Formula; Space group; System; Functional; Magnetization M [μ_B/atom]
FeO; Fm-3m; biaxially strained by +0.5% in the (001) plane; DFT (PBE); 2.0